amorphous Si₄₄O₆₆ (SiOₓ, x = 1.5), one triplet O2 molecule, at one cell's lowest site, centred 3.03 Å from the nearest atom of the undisturbed glass, closest contact O to O 3.10 Å by PBE0-D3(BJ) on r²SCAN+rVV10 geometries (remark: not checked against measurements; the glass is a bond-switching model; the search can miss sites where the gas takes an electron or reacts) → solution energy (from the free gas, negative if bound) -0.22 eV
an extra Y atom in amorphous Ta39Al14N47, relaxed from the largest voids, mean over sites by PBEsol on r²SCAN geometries (remark: not checked against measurements; a learned potential made the glass) → solution energy (against bulk Y) -0.64 eV
platinum dialuminide (PtAl₂) (Fm-3m), bound Br–vacancy pair, with the vacancy on the Al site,, Br next to 4 Pt and 6 Al, including the vacancy's formation, Br taken from Br2 gas, removed Al referred to the pure element by RPBE on rescaled r²SCAN geometries (remark: not checked against measurements) → solution energy (without zero-point energy) 2.59 eV, solution energy (with zero-point energy from r2SCAN) 2.60 eV
amorphous Ti₄₇N₃₃O₂₀ with one added Zr atom, relaxed from the largest voids, mean over sites by RPBE on r²SCAN geometries (remark: not checked against measurements; a learned potential made the glass) → solution energy (against bulk Zr) -0.51 eV
glassy Sc₂O₃, one H2 molecule, at one cell's lowest site, centred 2.07 Å from the nearest atom of the undisturbed glass, closest contact H to O 1.84 Å by rev-vdW-DF2 on r²SCAN+rVV10 geometries (remark: not checked against measurements; a learned potential made the glass; for the intact gas, which may also react with the glass) → solution energy (from the free gas, negative if bound) 0.57 eV
amorphous La₂O₃ with one added In atom, charge +1, Fermi level at mid-gap, mean over cells' lowest sites by PBEsol on r²SCAN geometries (remark: not checked against measurements; a learned potential made the glass; the glass settled further in some cells; this method may prefer other sites) → solution energy (against bulk In) -0.40 eV, solution energy (against a free In atom) -3.12 eV
trinickel aluminide (Ni₃Al) (Pm-3m), bound N–vacancy pair, with the vacancy on the Al site,, N next to 5 Ni, one Ni atom moved from its own site to a site of Al, including the vacancy's formation, N taken from NH3 with release of H2, removed Al referred to the pure element by r²SCAN+rVV10 on rescaled r²SCAN geometries (remark: not checked against measurements; run without spin, though r2SCAN would give the crystal moments) → solution energy (without zero-point energy) 4.14 eV, solution energy (with zero-point energy from r2SCAN) 3.74 eV
silicon-rich hydrogenated amorphous silicon nitride (SiN:H) with 13% H (modelled as Si52N56H16), one Ar atom, at one cell's lowest site, centred 2.47 Å from the nearest atom of the undisturbed glass, closest contact Ar to H 2.62 Å by rev-vdW-DF2 on r²SCAN+rVV10 geometries (remark: not checked against measurements; the glass is a bond-switching model) → solution energy (from the free gas, negative if bound) 0.04 eV
isolated Rh atom dissolved in borosilicate glass (B/Si = 4/15), charge +1, Fermi level at mid-gap, mean over cells' lowest sites by r2SCAN (remark: not checked against measurements; the glass is a bond-switching model) → solution energy (against bulk Rh) 3.85 eV, solution energy (against a free Rh atom) -1.56 eV
amorphous WO₃ with one added Ni atom, charge +3, Fermi level at mid-gap, mean over cells' lowest sites by HSE06 on r²SCAN geometries (remark: not checked against measurements; a learned potential made the glass; charge or spin leaves the guest in some cells; the glass settled further in some cells; this method may prefer other sites) → solution energy (against a free Ni atom) -6.15 eV
Nb₄N₃ (I4/mmm), Ag atom occupying a Nb lattice site (AgNb), the lowest of the inequivalent sites, rich limits set by the pure elements or spontaneous vacancies, ignoring other compounds by RPBE on r²SCAN geometries (remark: not checked against measurements) → solution energy (Nb-rich, Ag from bulk Ag) 3.20 eV, solution energy (N-rich, Ag from bulk Ag) 1.83 eV
divanadium nitride (V₂N) (P-31m), Sn atom occupying a N lattice site (Sn(N)), the lowest of the inequivalent sites, rich limits set by the pure elements or spontaneous vacancies, ignoring other compounds by optB86b-vdW on r²SCAN geometries (remark: not checked against measurements) → solution energy (V-rich, Sn from bulk Sn) 5.83 eV, solution energy (N-rich, Sn from bulk Sn) 9.12 eV
vanadium aluminum carbide (V₂AlC) (P6₃/mmc), bound O–vacancy pair, with the vacancy on the C site,, O next to 6 V, including the vacancy's formation, O taken from H2O with release of H2, removed C referred to the pure element by PBEsol on rescaled r²SCAN geometries (remark: not checked against measurements) → solution energy (without zero-point energy) 0.61 eV, solution energy (with zero-point energy from r2SCAN) 0.40 eV
zirconium disilicide (ZrSi₂) (Cmcm), Co atom occupying a Si lattice site (CoSi), the lowest of the inequivalent sites by RPBE on r²SCAN geometries (remark: not checked against measurements) → solution energy (against bulk Co and bulk Si) 0.58 eV
amorphous WSi₂ with one added Pt atom, relaxed from the largest voids, mean over sites by r2SCAN (remark: not checked against measurements; a learned potential made the glass) → solution energy (against bulk Pt) -1.39 eV
Ta₄N₃ (I4/mmm), Rh atom occupying a Ta lattice site (RhTa), vacancy-ordered rock-salt structure, the lowest of the inequivalent sites by PBEsol on r²SCAN geometries (remark: not checked against measurements) → solution energy (against bulk Rh and bulk Ta) 2.24 eV
Al₃Ru₂ (I4/mmm), Ir atom occupying an Al lattice site (IrAl), the lowest of the inequivalent sites by r2SCAN (remark: not checked against measurements) → solution energy (against bulk Ir and bulk Al) 2.10 eV
hafnium carbide (HfC) (Fm-3m), Os atom occupying a C lattice site (OsC) by RPBE on r²SCAN geometries (remark: not checked against measurements) → solution energy (against bulk Os and diamond) 7.56 eV
an extra Pt atom in hydrogenated amorphous silicon nitride (SiN:H) with 20% H, charge +2, Fermi level at mid-gap, mean over cells' lowest sites by r2SCAN (remark: not checked against measurements; the glass is a bond-switching model; the glass settled further in some cells; charge or spin leaves the guest in some cells) → solution energy (against bulk Pt) 3.59 eV, solution energy (against a free Pt atom) -2.07 eV
amorphous Si₂N₂O with one added Ta atom, charge +1, Fermi level at mid-gap, mean over cells' lowest sites by r2SCAN (remark: not checked against measurements; a learned potential made the glass; the guest binds to a flaw of the glass in some cells; the glass settled further in some cells) → solution energy (against bulk Ta) 1.84 eV, solution energy (against a free Ta atom) -6.08 eV
an extra Ge atom in amorphous La2O3, charge +2, Fermi level at mid-gap, mean over cells' lowest sites by r2SCAN (remark: not checked against measurements; a learned potential made the glass; the glass settled further in some cells) → solution energy (against bulk Ge) -0.65 eV, solution energy (against a free Ge atom) -4.53 eV
dinickel silicide (Ni₂Si) (Pnma), Nb atom occupying a Si lattice site (NbSi), rich limits set by the pure elements or spontaneous vacancies, ignoring other compounds by RPBE on r²SCAN geometries (remark: not checked against measurements) → solution energy (Ni-rich, Nb from bulk Nb) 0.18 eV, solution energy (Si-rich, Nb from bulk Nb) 1.73 eV
amorphous Y₂O₃ with one added Mo atom, charge +6, Fermi level at mid-gap, mean over cells' lowest sites by DD-PBE0 on r²SCAN geometries (remark: not checked against measurements; a learned potential made the glass; the glass settled further in some cells) → solution energy (against a free Mo atom) -3.87 eV
molybdenum phosphide (MoP) (P-6m2), Ca atom occupying a Mo lattice site (CaMo) by optB86b-vdW on r²SCAN geometries (remark: not checked against measurements) → solution energy (against bulk Ca and bulk Mo) 1.35 eV